Computed values

With r2SCAN+rVV10 on r2SCAN geometries, we obtain for the recoil ejection of Ge from the surface of Si0.5Ge0.5(100)-(2×1) with one H on each dimer atom, then H replaced by F at 4.9 per nm² (kick along the outward normal to the Ge atom, which has 2 Ge-Si and 1 Ge-Ge bonds to the surface and lies 2.62 Å below the highest atom, 1.22 nm² cell at 0 K) (remark: not checked against measurements) a frozen-atom removal energy (to take neutral Ge far away with every atom frozen) of 5.85 eV.